{"compound": "Mg4Ga2BiSbN8", "space_group": "Pm", "method": "optPBE-vdW", "energy of mixing from Mg2GaSbN4 and Mg2GaBiN4 in the Pmc21 structure [meV/atom]": 1.577}